* diffusion of the pair of substitutional W and a vacancy on Al sites in bulk Al3Sc: r2SCAN (remark: this method missed its lab check) migration energy (Em) 2.34 eV
* cubic trimolybdenum silicide (Mo3Si) (space group Pm-3n), ruthenium interstitial migration: optB86b-vdW on r2SCAN geometries (remark: not checked against measurements) 3D migration barrier 1.51 eV, dissolution energy of Ru at the rate-limiting saddle point (reference: bulk ruthenium) 7.24 eV
* C-type scandium(III) oxide, lanthanum interstitial migration, path: the lowest for long-range travel, charge +3: HSE06 (remark: not checked against measurements) barrier height for migration 2.70 eV
* atomic Si adsorbed on the Pd-terminated (11-20) facet of Pd2Si (structure type Fe2P), unreconstructed, termination with the lowest surface energy: r2SCAN (remark: this method missed its lab check on pure metals' adatoms; a lower path may exist; no saddle was resolved above the path's highest minimum; the saddle point is unconfirmed; this ideal face wouldn't be stable in equilibrium; the crystal distorts easily, so it may depend on the cell) migration barrier along [001] 0.93 eV, E_f + Em, diffusion ∥ [001], stoichiometric, 300 °C 1.16 eV, ETS − E(lowest metastable state) on the migration path along [001] 0.41 eV, activation energy for migration across [001] 0.96 eV, activation energy for diffusion perpendicular to [001] (formation + migration), stoichiometric crystal at 300 °C 1.19 eV